Task: estimate the r2SCAN+rVV10 on rescaled r2SCAN geometries result for interstitial iodine (I_i) diffusion in TaN in P-62m, hexagonal (in its equilibrium configuration I kicks out a host N atom and occupies its site) (remark: not checked against measurements; the small cell strains the interstitial, raising its energy; the small cell strains the saddle, raising its energy; a lower path may have been missed).
Answer: activation energy for migration along [001] neglecting zero-point energy 3.95 eV and activation energy for migration parallel to [001] including r2SCAN zero-point energy 3.94 eV